DFT results

Formula  Case  Functional  Remark  log₁₀(r(Mo(110))/r(hydroxylated SiC)), T = 150 °C  log₁₀(r(Mo(110))/r(hydroxylated SiC)), T = 250 °C  log₁₀(r(Mo(110))/r(hydroxylated SiC)), T = 350 °C
bare Mo(110) versus 4H-SiC(0001), with one OH on each top Si atom  initial uptake of bis(ethylbenzene)molybdenum with no inhibitor, precursor at 10 Pa  transition-state theory on r²SCAN+rVV10 (no better than guessing on published processes)  this method missed its lab check on sticking probabilities; first steps on ideal surfaces, not a film's selectivity; this approach missed its lab check on selectivity; uptake on Mo(110) may be too high; uptake on hydroxylated SiC is rough  23.1  19.6  17.2